Simulation summary

According to r²SCAN, ScAs on N-terminated diamond(110) has an interfacial energy of 3.92 J/m^2.

At the r²SCAN level, a Cr₃Si contact to Si(111), with interfacial Mg shows an interfacial energy of 1.38 J/m^2.

According to r²SCAN, Sn on CdZnTe2(110) has an interfacial energy of 0.50 J/m^2.

At the r²SCAN level, a MgIr₂ contact to GaN(000-1) shows an interfacial energy of 1.29 J/m^2.

At the r²SCAN level, a Ti₂Pd₃ contact to AlGaAs₂(001) shows an interfacial energy of 0.57 J/m^2.

At the r²SCAN level, RhSi on Si(001) shows an interfacial energy of 1.37 J/m^2.

At the r²SCAN level, a VRh₃ contact to AlGaN₂(0001) shows an interfacial energy of 1.90 J/m^2.

At the r²SCAN level, a TiB₂ contact to 3C-SiC(110) shows an interfacial energy of 3.08 J/m^2.

According to r²SCAN, PtSi on β-Ga2O3(100) has an interfacial energy of 0.60 J/m^2.

According to r²SCAN, a Ti contact to AlGaN₂(10-10) has an interfacial energy of -1.55 J/m^2.

According to r²SCAN, an Ag₃In contact to AlN(0001) has an interfacial energy of 1.72 J/m^2.

At the r²SCAN level, an YZn₁₂ contact to ZnSe(110) shows an interfacial energy of 0.69 J/m^2.